compound; system; functional; remark; thermochemical threshold Eth(0 K) [eV]
the gas-phase dissociative ionization e⁻ + W(CO)5(N2) → W(CO)5 + N2⁺ + 2 e⁻; -; ωB97M-V//ωB97X-D3(BJ); not checked against measurements; 16.91
gas-phase dissociative electron attachment e⁻ + TeCl(OEt) → Te(OEt) + Cl⁻; -; ωB97M-V//ωB97X-D3(BJ); not checked against measurements; -0.85
dissociative electron attachment to gas-phase TiHCl3 yielding TiCl3⁻ + H; -; CCSD(T)//ωB97X-D3(BJ); "not checked against measurements; some of this molecule's thresholds have a large triples correction"; 0.30
gas-phase dissociative electron attachment e⁻ + Nb(NtBu)(NEt2)2 → Nb(NEt2)2 + NtBu⁻; -; ωB97M-V//ωB97X-D3(BJ); not checked against measurements; 5.07
electron-induced dipolar dissociation (DD) of an isolated Zn(O2CH) molecule into Zn⁺ and [O2CH]⁻; -; PBE0-D3(BJ)//ωB97X-D3(BJ); not checked against measurements; 8.05
the gas-phase ion-pair formation e⁻ + Ga(vinyl)2 → Ga(vinyl)⁺ + C2H3⁻ + e⁻; -; B2GP-PLYP-D3(BJ)//ωB97X-D3(BJ); not checked against measurements; 9.05
dissociative ionization of gas-phase SbFBr by electron impact to give SbBr⁺ + F + 2e⁻; -; ωB97M-V//ωB97X-D3(BJ); not checked against measurements; 12.53
the gas-phase dissociative electron attachment e⁻ + SiMe3(NEt2) → SiMe2(NEt2) + CH3⁻; -; PBE0-D3(BJ)//ωB97X-D3(BJ); not checked against measurements; 3.78
gas-phase ion-pair formation e⁻ + CuCl(PMe3) → CuCl⁻ + PMe3⁺ + e⁻; -; B2GP-PLYP-D3(BJ)//ωB97X-D3(BJ); not checked against measurements; 8.81
the gas-phase dissociative electron attachment e⁻ + Ru(EtCp)Et(CO)2 → Ru(EtCp)(CO)2⁻ + C2H5; -; B2GP-PLYP-D3(BJ)//ωB97X-D3(BJ); not checked against measurements; 0.23
gas-phase dissociative ionization e⁻ + Ru(CO)(CNMe) → Ru(CNMe)⁺ + CO + 2 e⁻; CNMe: methyl isocyanide; PBE0-D3(BJ)//ωB97X-D3(BJ); "not checked against measurements; a ground state's spin is unsure"; 8.33
dissociative ionization of gas-phase HfF2(OH)2 by electron impact to give HfF(OH)2⁺ + F + 2e⁻; -; CCSD(T)//ωB97X-D3(BJ); not checked against measurements; 13.87
gas-phase dissociative ionization e⁻ + GaH3(thf) → GaH2(thf) + H⁺ + 2 e⁻; thf: tetrahydrofuran; ωB97M-V//ωB97X-D3(BJ); not checked against measurements; 16.98
gas-phase dissociative ionization e⁻ + PCl2(OiPr) → PCl2⁺ + OiPr + 2 e⁻; -; r2SCAN-D4//ωB97X-D3(BJ); not checked against measurements; 12.25
gas-phase dissociative ionization e⁻ + WOCl4(PMe3) → WCl4(PMe3) + O⁺ + 2 e⁻; -; r2SCAN-D4//ωB97X-D3(BJ); not checked against measurements; 19.50
gas-phase dissociative electron attachment e⁻ + SnMe3(OPh) → SnMe3 + OPh⁻; -; PBE0-D3(BJ)//ωB97X-D3(BJ); not checked against measurements; 0.66
the gas-phase dissociative ionization e⁻ + ZnHEt → ZnH⁺ + C2H5 + 2 e⁻; -; ωB97M-V//ωB97X-D3(BJ); not checked against measurements; 10.68
gas-phase dissociative electron attachment e⁻ + W(C2Me2)(CO)4 → W(CO)4⁻ + MeC≡CMe; C2Me2: 2-butyne; B2GP-PLYP-D3(BJ)//ωB97X-D3(BJ); not checked against measurements; 0.54
gas-phase dissociative electron attachment e⁻ + Si(vinyl)Cl2 → Si(vinyl)Cl⁻ + Cl; -; ωB97M-V//ωB97X-D3(BJ); not checked against measurements; 2.11
gas-phase reaction e + NiI → Ni⁺ + I + 2e; -; B2GP-PLYP-D3(BJ)//ωB97X-D3(BJ); "not checked against measurements; includes a large, rough spin-orbit shift"; 10.56
gas-phase ion-pair formation e⁻ + Al(OEt) → Al⁺ + OEt⁻ + e⁻; -; r2SCAN-D4//ωB97X-D3(BJ); not checked against measurements; 9.44
dissociative ionization of gas-phase IrF(CO) by electron impact to give Ir(CO)⁺ + F + 2e⁻; -; ωB97M-V//ωB97X-D3(BJ); not checked against measurements; 12.66
the gas-phase dissociative electron attachment e⁻ + Mo(CO)2(NH3) → Mo(CO)2⁻ + NH3; -; ωB97M-V//ωB97X-D3(BJ); "not checked against measurements; a ground state's spin is unsure"; 0.13
Ru–Cl bond scission on electron attachment to gas-phase RuCl giving Ru⁻ and neutral Cl; -; r2SCAN-D4//ωB97X-D3(BJ); "not checked against measurements; includes a large, rough spin-orbit shift; an atom's spin-orbit lowering may be too small"; 2.92
gas-phase ion-pair formation e⁻ + TiF4(NHMe2) → TiF3(NHMe2)⁺ + F⁻ + e⁻; -; PBE0-D3(BJ)//ωB97X-D3(BJ); not checked against measurements; 8.85
the gas-phase dissociative ionization e⁻ + BMe(AsH3) → BMe⁺ + AsH3 + 2 e⁻; -; PBE0-D3(BJ)//ωB97X-D3(BJ); "not checked against measurements; a ground state's spin is unsure"; 8.70
the gas-phase dissociative electron attachment e⁻ + SeH(NMe2) → Se(NMe2) + H⁻; -; PBE0-D3(BJ)//ωB97X-D3(BJ); not checked against measurements; 2.02
the gas-phase ion-pair formation e⁻ + BF3(NH3) → BF2(NH3)⁺ + F⁻ + e⁻; -; ωB97M-V//ωB97X-D3(BJ); "not checked against measurements; a structure keeps a stray imaginary mode"; 9.32
gas-phase dissociative electron attachment e⁻ + SiBr(NMe2)3 → Si(NMe2)3 + Br⁻; -; ωB97M-V//ωB97X-D3(BJ); not checked against measurements; 1.18
gas-phase dissociative electron attachment e⁻ + Fe(OH)(Me-amd) → Fe(Me-amd)⁻ + OH; Me-amd: N,N'-dimethylacetamidinato; r2SCAN-D4//ωB97X-D3(BJ); not checked against measurements; 4.17
gas-phase ion-pair formation e⁻ + GaCl2(dmae) → GaCl2⁻ + dmae⁺ (rearranged) + e⁻; dmae: 2-dimethylaminoethoxo; ωB97M-V//ωB97X-D3(BJ); not checked against measurements; 6.50
gas-phase dissociative electron attachment e⁻ + CF3CH=CHCF3 → CF3CHCH + CF3⁻; parent molecule: (E)-1,1,1,4,4,4-hexafluoro-2-butene; r2SCAN-D4//ωB97X-D3(BJ); not checked against measurements; 2.79